1. orthorhombic ordered Hf0.5Zr0.5O2 [#65], H_i center: DFT-HSE06 H–O nearest-neighbour bond length for charge +1 0.98 Å, H–Hf nearest-neighbour bond length for charge -1 1.93 Å
2. rhombohedral BaTiO3 [#160], H_i center: DFT-HSE06 H–O nearest-neighbour bond length for charge +1 0.96 Å, H–O nearest-neighbour bond length for charge 0 0.96 Å
3. zircon (ZrSiO4), H_i center: DFT-HSE06 H–O nearest-neighbour bond length for charge +1 1.01 Å, H–Si nearest-neighbour bond length for charge -1 1.62 Å
4. HfO2 [P42/nmc], interstitial H: DFT-r2SCAN (remark: this charge state isn't settled) H–O nearest-neighbour bond length for charge +1 1.03 Å, H–Hf nearest-neighbour bond length for charge -1 2.23 Å
5. B-Nb2O5 [#15], H_i center: DFT-r2SCAN H–O nearest-neighbour bond length for charge +1 0.97 Å, H–O nearest-neighbour bond length for charge 0 0.98 Å
6. alpha-quartz GeO2 [P3121], interstitial H: DD-RSH-CAM H–O nearest-neighbour bond length for charge +1 0.97 Å, H–Ge nearest-neighbour bond length for charge -1 1.53 Å